{"compound": "Zr6PdSn2", "space_group": "P31m", "system": "Sb substituting for Sn, 1 in 6", "method": "HISS", "electronic DOS in a window of about ±0.4 eV centered on the Fermi energy [states/eV per atom]": 0.608}
{"compound": "ZrFeCo4", "space_group": "F-43m", "system": "neutral Fe vacancy, 24-atom cell", "method": "vdW-DF-cx", "electronic DOS in a window of about ±0.4 eV centered on the Fermi energy [states/eV per atom]": 1.318, "spin polarization P close to the Fermi level [%]": -61.05, "total spin magnetic moment of the cell [μ_B]": 27.5, "largest on-site spin moment [μ_B]": 2.839}
{"compound": "La2ScGe2", "space_group": "P4/mbm, tetragonal", "method": "DFT-LDA", "electronic DOS in a window of about ±0.4 eV centered on the Fermi energy [states/eV per atom]": 0.857}
{"compound": "YCu2O4", "space_group": "C2/c, monoclinic", "system": "point defect P_O, 1 in every 16 substituted", "method": "DFT (r2SCAN)", "remark": "doubtful: the average over energy may be far from the value at the Fermi level itself, and can even change the other way", "electronic DOS in a window of about ±0.4 eV centered on the Fermi energy [states/eV per atom]": 0.165, "spin polarization P close to the Fermi level [%]": 27.09}
{"compound": "ZrOsAs", "space_group": "P31m", "method": "rSCAN", "remark": "doubtful: the cell's symmetry or starting geometry may have kept it from a lower structure", "electronic DOS in a window of about ±0.4 eV centered on the Fermi energy [states/eV per atom]": 0.461}
{"compound": "Mg12RhIn3", "space_group": "P4/mmm", "system": "neutral Mg vacancy (site 4 of 5), 32-atom cell", "method": "r2SCAN+D3(BJ)", "electronic DOS in a window of about ±0.4 eV centered on the Fermi energy [states/eV per atom]": 0.413}
{"compound": "Ta5Nb2MoC8", "space_group": "C2/m", "system": "Sc substituting for Ta (site 1 of 4), 1 in 10", "method": "hybrid DFT (HSE06)", "electronic DOS in a window of about ±0.4 eV centered on the Fermi energy [states/eV per atom]": 0.266}
{"compound": "YGa4Al", "space_group": "Pmma", "method": "DFT-LDA", "electronic DOS in a window of about ±0.4 eV centered on the Fermi energy [states/eV per atom]": 0.366}
{"compound": "MgLaRu", "space_group": "P31m, trigonal", "system": "point defect Au_Ru (next to 3 La and 6 Mg), 1 in every 9 substituted", "method": "hybrid DFT (HSE06)", "electronic DOS in a window of about ±0.4 eV centered on the Fermi energy [states/eV per atom]": 0.416}
{"compound": "Ti8C4NO3", "space_group": "R-3m", "system": "neutral Ti vacancy (next to 3 C, 1 N and 2 O), 32-atom cell", "method": "DFT (r2SCAN)", "electronic DOS in a window of about ±0.4 eV centered on the Fermi energy [states/eV per atom]": 0.333}
{"compound": "Rh2Pt", "space_group": "P-3m1, trigonal", "method": "DFT (r2SCAN)", "electronic DOS in a window of about ±0.4 eV centered on the Fermi energy [states/eV per atom]": 1.475}
{"compound": "BaPdP", "space_group": "P213, cubic", "system": "point defect S_P, 1 in every 16 substituted", "method": "DFT (PBEsol)", "electronic DOS in a window of about ±0.4 eV centered on the Fermi energy [states/eV per atom]": 0.417}
{"compound": "TiNbCN", "space_group": "P-6m2", "system": "P substituting for C (next to 5 Nb), 8.33% P", "method": "HISS", "electronic DOS in a window of about ±0.4 eV centered on the Fermi energy [states/eV per atom]": 0.381}
{"compound": "Pt4GaSi", "space_group": "P4/mmm, tetragonal", "system": "neutral point defect Va_Si, 24 atoms/cell", "method": "HISS", "electronic DOS in a window of about ±0.4 eV centered on the Fermi energy [states/eV per atom]": 0.263}
{"compound": "Cu4Ge2Te5Se", "space_group": "P1", "method": "DFT (r2SCAN)", "electronic DOS in a window of about ±0.4 eV centered on the Fermi energy [states/eV per atom]": 0.208, "mixing energy relative to Cu2GeSe3 and Cu2GeTe3 in the Cmc21 structure [meV per atom]": 4.576}
{"compound": "MoNi7", "space_group": "Amm2, orthorhombic", "method": "DFT (r2SCAN)", "electronic DOS in a window of about ±0.4 eV centered on the Fermi energy [states/eV per atom]": 1.385}
{"compound": "Cu6InO8", "space_group": "I4/mmm, tetragonal", "system": "point defect N_O, 1 in every 16 substituted", "method": "hybrid DFT (HSE06)", "electronic DOS in a window of about ±0.4 eV centered on the Fermi energy [states/eV per atom]": 0.315}
{"compound": "LaAuAl", "space_group": "Imm2, orthorhombic", "system": "neutral point defect La_Au, 24 atoms/cell", "method": "HISS", "electronic DOS in a window of about ±0.4 eV centered on the Fermi energy [states/eV per atom]": 0.535}
{"compound": "Zr2MoRh", "space_group": "Fm-3m, cubic", "system": "neutral point defect Mo_Zr, 32 atoms/cell", "method": "DFT (PBEsol)", "remark": "doubtful", "electronic DOS in a window of about ±0.4 eV centered on the Fermi energy [states/eV per atom]": 0.695}
{"compound": "Zr2InSn", "space_group": "P4/mmm", "method": "hybrid DFT (HSE06)", "electronic DOS in a window of about ±0.4 eV centered on the Fermi energy [states/eV per atom]": 0.419}
{"compound": "Sc3AsTe", "space_group": "P21/m, monoclinic", "method": "HSE03", "electronic DOS in a window of about ±0.4 eV centered on the Fermi energy [states/eV per atom]": 0.612}
{"compound": "Mg2FeCu7In2", "space_group": "Pm", "system": "far pair", "method": "r2SCAN+rVV10", "electronic DOS in a window of about ±0.4 eV centered on the Fermi energy [states/eV per atom]": 0.425, "spin polarization P close to the Fermi level [%]": -8.44, "total spin magnetic moment of the cell [μ_B]": 5.779, "largest on-site spin moment [μ_B]": 2.956}
{"compound": "L12 PtNi3", "space_group": "Pm-3m", "system": "Mo substituting for Pt, 1 in 8", "method": "r2SCAN+rVV10", "electronic DOS in a window of about ±0.4 eV centered on the Fermi energy [states/eV per atom]": 1.168, "spin polarization P close to the Fermi level [%]": -56.19, "total spin magnetic moment of the cell [μ_B]": 18.49, "largest on-site spin moment [μ_B]": 0.828}
{"compound": "L12 TaRh3", "space_group": "Pm-3m, cubic", "system": "vanadium on the Ta site, 1 in every 8 substituted", "method": "DFT (PBEsol)", "electronic DOS in a window of about ±0.4 eV centered on the Fermi energy [states/eV per atom]": 0.618}